crystal	symmetry	functional	result	measured
Al8In	I4/mmm	PET-OMat-S (machine-learned potential)	Voigt–Reuss–Hill shear modulus 18.26 GPa; aggregate Young's modulus Y (VRH) 50.05 GPa; second-order elastic constant C$_{11}$ 85.70 GPa; second-order elastic constant C$_{12}$ 56.90 GPa; second-order elastic constant C$_{13}$ 50.88 GPa; second-order elastic constant C$_{33}$ 90.12 GPa	-
MgLiP	R$\bar{3}$m	PET-OMAD-S+D3(BJ) (machine-learned potential)	Voigt–Reuss–Hill shear modulus 41.02 GPa; aggregate Young's modulus Y (VRH) 99.50 GPa; second-order elastic constant C$_{11}$ 120.3 GPa; second-order elastic constant C$_{12}$ 35.75 GPa; second-order elastic constant C$_{13}$ 25.44 GPa; second-order elastic constant C$_{33}$ 107.7 GPa	-
NbHfLaO$_6$	P$\bar{3}$1c	SevenNet-l3i5+D3(BJ) (machine-learned potential)	Voigt–Reuss–Hill shear modulus 55.56 GPa; aggregate Young's modulus Y (VRH) 146.4 GPa; second-order elastic constant C$_{11}$ 261.9 GPa; second-order elastic constant C$_{12}$ 133.0 GPa; second-order elastic constant C$_{13}$ 92.62 GPa; second-order elastic constant C$_{33}$ 135.7 GPa	-
FeMoV$_2$	Fm$\bar{3}$m	MACE-MPA-0 (machine-learned potential)	Voigt–Reuss–Hill shear modulus 89.40 GPa; aggregate Young's modulus Y (VRH) 241.8 GPa; second-order elastic constant C$_{11}$ 426.4 GPa; second-order elastic constant C$_{12}$ 196.8 GPa; second-order elastic constant C$_{44}$ 75.58 GPa; ν$_H$ 0.352	-
AuGaSeS	C2	SevenNet-l3i5 (machine-learned potential)	Voigt–Reuss–Hill shear modulus 7.60 GPa; aggregate Young's modulus Y (VRH) 20.42 GPa; max. Γ phonon freq. (computed cell) 348.4 1/cm; formation energy referenced to the I$\bar{4}$2m phases of AuGaSe$_2$ and AuGaS$_2$ -1.130 meV/atom; ν$_H$ 0.344; longitudinal wave speed c$_L$ in a polycrystal 2.314 km/s	-
PtSe2	Fd-3m	r²SCAN	Voigt–Reuss–Hill shear modulus 24.41 GPa; aggregate Young's modulus Y (VRH) 62.77 GPa; second-order elastic constant C$_{11}$ 69.98 GPa; second-order elastic constant C$_{12}$ 38.34 GPa; second-order elastic constant C$_{44}$ 32.64 GPa	-
WTi$_5$Sb$_2$	P$\bar{4}$m2	PET-OMat-S (machine-learned potential)	Voigt–Reuss–Hill shear modulus 51.17 GPa; aggregate Young's modulus Y (VRH) 135.7 GPa; second-order elastic constant C$_{11}$ 219.7 GPa; second-order elastic constant C$_{12}$ 91.44 GPa; second-order elastic constant C$_{13}$ 71.58 GPa; second-order elastic constant C$_{33}$ 264.0 GPa	-
Rb2SrCd2S4	C2/m	PET-OMAD-S (machine-learned potential)	Voigt–Reuss–Hill shear modulus 13.76 GPa; aggregate Young's modulus Y (VRH) 34.95 GPa; ν$_H$ 0.270; longitudinal wave speed c$_L$ in a polycrystal 3.284 km/s; transverse wave speed c$_T$ in a polycrystalline solid 1.844 km/s; elastic-constant Debye temperature T$_D$ 201.5 K	-
HgCd2S3	I-4m2	PET-OMAD-S (machine-learned potential)	Voigt–Reuss–Hill shear modulus 15.91 GPa; aggregate Young's modulus Y (VRH) 43.83 GPa; second-order elastic constant C$_{11}$ 86.94 GPa; second-order elastic constant C$_{12}$ 38.64 GPa; second-order elastic constant C$_{13}$ 54.10 GPa; second-order elastic constant C$_{33}$ 70.38 GPa	-
V6IrAu	Pm-3	MACE-MPA-0 (machine-learned potential)	Voigt–Reuss–Hill shear modulus 80.02 GPa; aggregate Young's modulus Y (VRH) 210.2 GPa; second-order elastic constant C$_{11}$ 312.8 GPa; second-order elastic constant C$_{12}$ 125.5 GPa; second-order elastic constant C$_{44}$ 72.02 GPa; ν$_H$ 0.314	-
Pb3Zn2S2Te3	Cm	MACE-MPA-0 (machine-learned potential)	Voigt–Reuss–Hill shear modulus 7.10 GPa; aggregate Young's modulus Y (VRH) 18.54 GPa; ν$_H$ 0.305; longitudinal wave speed c$_L$ in a polycrystal 2.031 km/s; transverse wave speed c$_T$ in a polycrystalline solid 1.076 km/s; elastic-constant Debye temperature T$_D$ 112.2 K	-
Ag3Ge	Pm-3m	PET-OMAD-S (machine-learned potential)	Voigt–Reuss–Hill shear modulus 21.55 GPa; aggregate Young's modulus Y (VRH) 60.29 GPa; second-order elastic constant C$_{11}$ 118.2 GPa; second-order elastic constant C$_{12}$ 89.48 GPa; second-order elastic constant C$_{44}$ 28.29 GPa; ν$_H$ 0.399	-
ordered Cd$_{0.6}$Zn$_{0.4}$Te	R3m	Stillinger-Weber (force field)	Voigt–Reuss–Hill shear modulus 20.33 GPa; aggregate Young's modulus Y (VRH) 53.37 GPa; second-order elastic constant C$_{11}$ 81.56 GPa; second-order elastic constant C$_{12}$ 35.38 GPa; second-order elastic constant C$_{13}$ 30.08 GPa; second-order elastic constant C$_{33}$ 74.03 GPa	-
Ba2TiGeO6	Fm-3m	rigid-ion Morse (force field)	Voigt–Reuss–Hill shear modulus 91.49 GPa; aggregate Young's modulus Y (VRH) 233.8 GPa; second-order elastic constant C$_{11}$ 236.7 GPa; second-order elastic constant C$_{12}$ 144.3 GPa; second-order elastic constant C$_{44}$ 144.2 GPa; ν$_H$ 0.278	-
RhNaCs$_2$Cl$_6$	P$\bar{3}$m1	PET-OMAD-S (machine-learned potential)	Voigt–Reuss–Hill shear modulus 5.13 GPa; aggregate Young's modulus Y (VRH) 12.89 GPa; second-order elastic constant C$_{11}$ 23.02 GPa; second-order elastic constant C$_{12}$ 6.67 GPa; second-order elastic constant C$_{13}$ 0.57 GPa; second-order elastic constant C$_{33}$ 19.00 GPa	-
Mg2SiGeAs4	I-4	PET-OMat-S (machine-learned potential)	Voigt–Reuss–Hill shear modulus 27.43 GPa; aggregate Young's modulus Y (VRH) 70.38 GPa; second-order elastic constant C$_{11}$ 84.88 GPa; second-order elastic constant C$_{12}$ 40.35 GPa; second-order elastic constant C$_{13}$ 42.61 GPa; second-order elastic constant C$_{33}$ 68.05 GPa	-
carbon dioxide (CO$_2$)	P4$_3$2$_1$2	PET-OMAD-S (machine-learned potential)	Voigt–Reuss–Hill shear modulus 140.6 GPa; aggregate Young's modulus Y (VRH) 311.7 GPa; second-order elastic constant C$_{11}$ 354.4 GPa; second-order elastic constant C$_{12}$ 24.03 GPa; second-order elastic constant C$_{13}$ 61.09 GPa; second-order elastic constant C$_{33}$ 212.4 GPa	CO2 (solid, Pa-3): Young's modulus = 13.12 GPa (80 K)
AlGaZnSe$_3$Te	P1	PET-OMAD-S (machine-learned potential)	Voigt–Reuss–Hill shear modulus 23.97 GPa; aggregate Young's modulus Y (VRH) 59.54 GPa; ν$_H$ 0.242; longitudinal wave speed c$_L$ in a polycrystal 3.764 km/s; transverse wave speed c$_T$ in a polycrystalline solid 2.196 km/s; elastic-constant Debye temperature T$_D$ 247.6 K	-
ordered Sr$_{0.75}$Ca$_{0.25}$ClBr	Cm	SevenNet-l3i5 (machine-learned potential)	Voigt–Reuss–Hill shear modulus 8.81 GPa; aggregate Young's modulus Y (VRH) 22.96 GPa; max. Γ phonon freq. (computed cell) 200.1 1/cm; formation energy referenced to the P21/m phases of SrClBr and CaClBr 2.842 meV/atom; ν$_H$ 0.303; longitudinal wave speed c$_L$ in a polycrystal 3.121 km/s	-
ScSrBa$_2$	P4mm	PET-MAD-S 1.6 (machine-learned potential)	Voigt–Reuss–Hill shear modulus 8.98 GPa; aggregate Young's modulus Y (VRH) 22.06 GPa; second-order elastic constant C$_{11}$ 21.77 GPa; second-order elastic constant C$_{12}$ 10.30 GPa; second-order elastic constant C$_{13}$ 9.66 GPa; second-order elastic constant C$_{33}$ 19.04 GPa	-
FeRuTiGe	F$\bar{4}$3m	PET-OMat-S (machine-learned potential)	Voigt–Reuss–Hill shear modulus 110.9 GPa; aggregate Young's modulus Y (VRH) 284.0 GPa; second-order elastic constant C$_{11}$ 370.1 GPa; second-order elastic constant C$_{12}$ 138.8 GPa; second-order elastic constant C$_{44}$ 107.8 GPa; ν$_H$ 0.281	-
GaTaO4	F-43m	GGA-PBEsol	Voigt–Reuss–Hill shear modulus 17.97 GPa; aggregate Young's modulus Y (VRH) 50.71 GPa; second-order elastic constant C$_{11}$ 109.5 GPa; second-order elastic constant C$_{12}$ 86.92 GPa; second-order elastic constant C$_{44}$ 24.55 GPa	-
GaNb$_2$SnSb$_2$	P$\bar{4}$m2	PET-OMat-S (machine-learned potential)	Voigt–Reuss–Hill shear modulus 61.48 GPa; aggregate Young's modulus Y (VRH) 155.1 GPa; second-order elastic constant C$_{11}$ 151.8 GPa; second-order elastic constant C$_{12}$ 100.1 GPa; second-order elastic constant C$_{13}$ 66.68 GPa; second-order elastic constant C$_{33}$ 207.6 GPa	-
Al$_2$GaAs$_3$	Cmc2$_1$	PET-MAD-S 1.6 (machine-learned potential)	Voigt–Reuss–Hill shear modulus 39.87 GPa; aggregate Young's modulus Y (VRH) 100.0 GPa; ν$_H$ 0.255; theoretical Vickers hardness (H$_v$, empirical model) 6.020 GPa; longitudinal wave speed c$_L$ in a polycrystal 5.363 km/s; transverse wave speed c$_T$ in a polycrystalline solid 3.078 km/s	-